Calculated properties

Calculations on Al6 Co5 Pd1 in C2/m, #12 with GGA-PBEsol yield a mean distance from the Co site to its 8 nearest neighbours of 2.475 Å.

With GGA-PBEsol, we obtain for Cr1 N2 Ta1 in P4/mmm, #123 a volume of 9.7 Å³/atom.